Calculated properties

Task: estimate the PBE0-D3(BJ)/SMD//B3LYP-D4 result for the formation of SiH3(CH3) and SiF3(OH) from SiF3(SiH2CH3) and H2O in aqueous solution (1 M undissociated species in pure water, implicit solvent only) (remark: checked against only a few measurements).
Answer: G(products) − G(reactants) at 25 °C -100.9 kJ mol⁻¹

Q: What does ωB97M-V/C-PCM//B3LYP-D4 give for the aqueous reaction Si(NH2)3(SiH3) + H2O → Si(OH)(NH2)3 + SiH4 (undissociated molecules at 1 mol/L in pure water, no explicit solvent) (remark: checked against only a few measurements)?
A: The G(products) − G(reactants) at 25 °C is -131.6 kJ mol⁻¹.

Task: estimate the DLPNO-CCSD(T)/CBS//B3LYP-D4 plus ωB97M-V/SMD solvation result for the aqueous reaction NH2OH + GeH(SiH3)3 → Ge(ONH2)(SiH3)3 + H2 (undissociated molecules at 1 mol/L in pure water, no explicit solvent) (remark: checked against only a few measurements).
Answer: G(products) − G(reactants) at 25 °C 23.2 kJ mol⁻¹

Task: estimate the ωB97M-V/SMD//B3LYP-D4 result for the formation of CHF3 and SiF4 from HF and SiF3(CF3) in aqueous solution (1 M undissociated species in pure water, implicit solvent only) (remark: checked against only a few measurements; the continuum hydrates HF too weakly).
Answer: G(products) − G(reactants) at 25 °C -180.6 kJ mol⁻¹ and electronic reaction energy -179.9 kJ mol⁻¹